Computed values

Task: estimate the GGA-PBE result for ordered Ge2.5Si1.5C (Cm, #8).
Answer: cell volume per atom 17.4 Å^3/atom

Task: estimate the GGA-PBE result for LiFeSn4 (I4/mcm).
Answer: formation enthalpy -0.08 eV per atom

Task: estimate the MACE-MPA-0 (machine-learned potential) result for Ge2TiO6 (I4/mmm, #139).
Answer: softest optical mode frequency at q = 0 (negative if unstable) -157.1 cm-1

Q: What does PET-OMat-S (machine-learned potential) give for SnCoCu2Te4 (C2, #5)?
A: The bulk modulus K is 42 GPa.

Q: What does AM05 give for Pd6FeMn (Fm-3m, #225)?
A: The computed VBM–CBM gap is 0.00 eV.

Q: What does PBE+D3(BJ) give for AlCuF4 (Cmmm, #65)?
A: The softest optical mode frequency at q = 0 (negative if unstable) is -28.14 cm-1.

Task: estimate the GGA-PBEsol result for tetragonal TiPbO3 ((001) plane strained biaxially by +0.8%).
Answer: energy relative to the unstrained structure 0.834 meV per atom and ⟨σ_∥⟩ (tension positive) 1.286 GPa

Task: estimate the PW91 result for Pt2SeTe3 (Pm).
Answer: cell volume per atom 25.4 Å^3/atom

Q: What does LDA give for anti-CdI2-type Ag2O (using the Ag2F cell parameters)?
A: The electronic DOS in a window of about ±0.2 eV centered on the Fermi energy is 0.843 states/eV per atom and the average v_F is 2.496 10⁵ m/s.

Task: estimate the MACE-MPA-0 (machine-learned potential) result for P2O2Se (I4/mmm, #139).
Answer: formation enthalpy -0.23 eV per atom

Q: What does vdW-DF-C09 give for GaBi (Fm-3m, #225)?
A: The computed VBM–CBM gap is 0.00 eV.

Task: estimate the GGA-PBE result for Ti2SnPb3O9 (Cmmm, #65) (under an applied pressure of 4.5 GPa).
Answer: computed direct gap E_g,dir 2.384 eV

Q: What does LDA give for Mn6AgZnN2 (P4/mmm) (+1% uniaxial strain along [110])?
A: The mean transverse normal strain is -0.305 %.

Task: estimate the EAM (force field) result for TiCoNi2Al2 (Amm2) (-1.6% uniaxial strain along [010]).
Answer: energy relative to the unstrained structure 0.674 meV per atom and longitudinal stress in uniaxial tension (+) or compression (−) -0.918 GPa

Q: What does SevenNet-l3i5 (machine-learned potential) give for HfAl2BaO6 (I-42m, #121)?
A: The softest optical mode frequency at q = 0 (negative if unstable) is -207.7 cm-1.

Task: estimate the GGA-PBEsol result for MoTiCN (P3m1, #156) ((10-10) plane strained biaxially by -1.2%).
Answer: cell volume per atom 9.9 Å^3/atom